DFT results

Crystal	Case	Theory	Remark	Result
amorphous SiO2 with a surface OH density of 4.1 nm⁻²	F atom (in F5W; bonded to W; one of 5 alike) of reacted WF6 (split into F5W (on O) and F (on Si)), coverage 0.69 per nm²	r²SCAN ΔSCF on r²SCAN+rVV10 geometries	its lab check passed, but had no case like this; one small patch, and a learned potential made the glass; the surface is metastable, as it has a lower form; other products may be lower; less sure, as electrons probably drifted into a level that the hole pulls down	F 1s BE (vs. E_vac of the adsorbate-free surface, one-point calibration to experiment) 692.14 eV
silicon	substitutional Tl dopant, charge -1, no free-carrier scattering, 1e20 defects/cm³	PBEsol (partly with r²SCAN force constants) + T-matrix and Boltzmann transport	the same calculation in r2SCAN missed its lab check on dopants that give free carriers	lattice thermal conductivity at room temperature with a boundary scattering length of 20 nm 11.8 W/mK; lattice thermal conductivity at room temperature with a boundary scattering length of 100 nm 22.1 W/mK; lattice thermal conductivity at room temperature with a boundary scattering length of 1000 nm 32.3 W/mK